Computed values

harmonic transition-state theory on RPBE//rev-vdW-DF2 run on CH2CHO* + O* → CHCHO* + OH* step on the (321) surface of Mo finished: log10 of the forward rate constant in site⁻¹ s⁻¹ at 200 °C and unit coverages = -1.1, log10 of the forward rate constant in site⁻¹ s⁻¹ at 300 °C and unit coverages = 1.4, log10 of the forward rate constant in site⁻¹ s⁻¹ at 400 °C and unit coverages = 3.1, log10 of the site-normalized backward rate constant in s⁻¹ at unit coverages, 300 °C = 2.5
harmonic transition-state theory on RPBE//rev-vdW-DF2 run on conversion of the ring substituent C(CH)(CH2) to C(C)(CH2) in adsorbed cyclo[C(C(CH)(CH2))CCHC(CH2)CHCH] by O*, with formation of OH*, on Ru(10-15) finished: log10 of the forward rate constant in site⁻¹ s⁻¹ at 200 °C and unit coverages = -3.9, log10 of the forward rate constant in site⁻¹ s⁻¹ at 300 °C and unit coverages = -0.9, log10 of the forward rate constant in site⁻¹ s⁻¹ at 400 °C and unit coverages = 1.2, log10 of the site-normalized backward rate constant in s⁻¹ at unit coverages, 300 °C = -0.6
harmonic transition-state theory on rev-vdW-DF2 run on dissociation step SiH3N(CH3)2(ad) → N(CH3)2(ad) + SiH3(ad) on Ni/Si-terminated NiSi(111) precovered with 2.6 × 10¹⁴ Si atoms/cm², 1.16 nm² cell (remark: this method missed its lab check on clean surfaces' barriers; may be too fast, as any rise to the separated fragments isn't counted) finished: log10 k_fwd (s⁻¹) at 200 °C = 8.9, log10 k_fwd (s⁻¹) at 300 °C = 9.5, log10 k_fwd (s⁻¹) at 400 °C = 10.0, log10 of the reactive sticking probability at 300 °C = -1.2
harmonic transition-state theory on rev-vdW-DF2 run on the reaction Al(N(CH3)2)(EtCp)* → Al(N(CH3)2)* + (EtCp)* on Al-terminated RuAl(100) (remark: this method missed its lab check on barriers) finished: log10 k_fwd (s⁻¹) at 200 °C = 6.9, log10 k_fwd (s⁻¹) at 300 °C = 7.9, log10 k_fwd (s⁻¹) at 400 °C = 8.6, log10 of the site-normalized backward rate constant in s⁻¹ at unit coverages, 300 °C = 8.1
harmonic transition-state theory on rev-vdW-DF2 run on decomposition of surface-bound CF2C(O)O to surface-bound CFC(O)O and fluorine adatom on Rh(211) (remark: this method missed its lab check on barriers) finished: log10 k_fwd (s⁻¹) at 200 °C = 5.7, log10 k_fwd (s⁻¹) at 300 °C = 7.0, log10 k_fwd (s⁻¹) at 400 °C = 7.9, log10 of the site-normalized backward rate constant in s⁻¹ at unit coverages, 300 °C = 0.9
harmonic transition-state theory on rev-vdW-DF2 run on CH3CH(CH2)NC(CH3)O* + O* → CH3CH(CH)NC(CH3)O* + OH* step on the (0001) surface of Co (remark: this method missed its lab check on barriers) finished: log10 of the forward rate constant in site⁻¹ s⁻¹ at 200 °C and unit coverages = 2.8, log10 of the forward rate constant in site⁻¹ s⁻¹ at 300 °C and unit coverages = 4.7, log10 of the forward rate constant in site⁻¹ s⁻¹ at 400 °C and unit coverages = 6.0, log10 of the site-normalized backward rate constant in s⁻¹ at unit coverages, 300 °C = 5.4
harmonic transition-state theory on RPBE//rev-vdW-DF2 run on dissociation of WCl5* into WCl4* and Cl* on the Si-terminated (112) surface of tetragonal WSi2 precovered with 14.5 Si/nm², 1.24 nm² cell (remark: the search may have missed a lower arrangement of the layer) finished: log10 k_fwd (s⁻¹) at 200 °C = 12.6, log10 k_fwd (s⁻¹) at 300 °C = 12.6, log10 k_fwd (s⁻¹) at 400 °C = 12.7, log10 of the reactive sticking probability at 300 °C = 0.0
harmonic transition-state theory on RPBE//rev-vdW-DF2 run on the reaction TiH(N(CH3)2)2Cl* → Ti(N(CH3)2)2Cl* + H* on Al-terminated Al3Ti(110) finished: log10 k_fwd (s⁻¹) at 200 °C = 6.7, log10 k_fwd (s⁻¹) at 300 °C = 8.0, log10 k_fwd (s⁻¹) at 400 °C = 8.8, log10 of the site-normalized backward rate constant in s⁻¹ at unit coverages, 300 °C = 8.4
harmonic transition-state theory on rev-vdW-DF2 run on AlI2* → AlI* + I* on Al/Ni-terminated NiAl(110) (remark: this method missed its lab check on barriers) finished: log10 k_fwd (s⁻¹) at 200 °C = 11.2, log10 k_fwd (s⁻¹) at 300 °C = 11.4, log10 k_fwd (s⁻¹) at 400 °C = 11.5, log10 of the site-normalized backward rate constant in s⁻¹ at unit coverages, 300 °C = 10.5
harmonic transition-state theory on optB88-vdW//rev-vdW-DF2 run on SiFN(CH3)2(ads) → SiN(CH3)2(ads) + F(ads) on Si-terminated TaSi2(10-12) (remark: the same calculation in rev-vdW-DF2 missed its lab check on barriers) finished: log10 k_fwd (s⁻¹) at 200 °C = 4.2, log10 k_fwd (s⁻¹) at 300 °C = 5.9, log10 k_fwd (s⁻¹) at 400 °C = 7.1, log10 of the site-normalized backward rate constant in s⁻¹ at unit coverages, 300 °C = 6.0
harmonic transition-state theory on RPBE//rev-vdW-DF2 run on reaction Rh(CH3CH(CH2)CH3)F* → Rh(CH3CH(CH2)CH3)* + F* on Al/Rh-terminated RhAl(110) finished: log10 k_fwd (s⁻¹) at 200 °C = 12.2, log10 k_fwd (s⁻¹) at 300 °C = 12.4, log10 k_fwd (s⁻¹) at 400 °C = 12.4, log10 of the site-normalized backward rate constant in s⁻¹ at unit coverages, 300 °C = 6.2
harmonic transition-state theory on rev-vdW-DF2 run on the reaction Ir(EtCp)(CO)2* + O* → Ir(CO)2* + cyclo[C(CH2CH3)(O)CHCHCHCH]* on Ir(111) (remark: this method missed its lab check on barriers; the saddle is only one stage's, and another may be higher; a lower path, on which other bonds change too, may exist; a much lower path may exist; DFT didn't follow the whole path) finished: log10 of the forward rate constant in site⁻¹ s⁻¹ at 200 °C and unit coverages = -2.6, log10 of the forward rate constant in site⁻¹ s⁻¹ at 300 °C and unit coverages = 0.2, log10 of the forward rate constant in site⁻¹ s⁻¹ at 400 °C and unit coverages = 2.1, log10 of the site-normalized backward rate constant in s⁻¹ at unit coverages, 300 °C = 1.9
harmonic transition-state theory on optB88-vdW//rev-vdW-DF2 run on reaction Mo((CH3)3CN)2(N(CH3)2)* → Mo((CH3)3CN)(N(CH3)2)* + (CH3)3CN* on Si-terminated hexagonal MoSi2(10-11) (remark: the same calculation in rev-vdW-DF2 missed its lab check on barriers) finished: log10 k_fwd (s⁻¹) at 200 °C = 5.0, log10 k_fwd (s⁻¹) at 300 °C = 6.3, log10 k_fwd (s⁻¹) at 400 °C = 7.3, log10 of the site-normalized backward rate constant in s⁻¹ at unit coverages, 300 °C = 2.8
harmonic transition-state theory on r2SCAN+rVV10//rev-vdW-DF2 run on the reaction Ru(acac)2* → Ru(acac)* + acac* on Ru/Si-terminated CsCl-type RuSi(110), acac: acetylacetonate (remark: the same calculation in rev-vdW-DF2 missed its lab check on barriers; the surface itself rearranges; DFT didn't follow the whole path) finished: log10 k_fwd (s⁻¹) at 200 °C = 2.9, log10 k_fwd (s⁻¹) at 300 °C = 4.6, log10 k_fwd (s⁻¹) at 400 °C = 5.8, log10 of the site-normalized backward rate constant in s⁻¹ at unit coverages, 300 °C = 8.3
harmonic transition-state theory on r2SCAN+rVV10//rev-vdW-DF2 run on surface reaction (CH3)2NNH2_ads → N(CH3)2_ads + NH2_ads at the Hf/N-terminated (100) surface of HfN (remark: the same calculation in rev-vdW-DF2 missed its lab check on barriers; the program warned about an electronic state) finished: log10 k_fwd (s⁻¹) at 200 °C = 11.1, log10 k_fwd (s⁻¹) at 300 °C = 11.5, log10 k_fwd (s⁻¹) at 400 °C = 11.8, log10 of the site-normalized backward rate constant in s⁻¹ at unit coverages, 300 °C = -16.5, log10 of the reactive sticking probability at 300 °C = 0.0
harmonic transition-state theory on r2SCAN+rVV10//rev-vdW-DF2 run on decomposition of surface-bound CH3CH2CH2 to surface-bound CH3CH2CH and hydrogen adatom on Ni(111) (remark: the same calculation in rev-vdW-DF2 missed its lab check on barriers) finished: log10 k_fwd (s⁻¹) at 200 °C = 9.0, log10 k_fwd (s⁻¹) at 300 °C = 9.8, log10 k_fwd (s⁻¹) at 400 °C = 10.3, log10 of the site-normalized backward rate constant in s⁻¹ at unit coverages, 300 °C = 7.4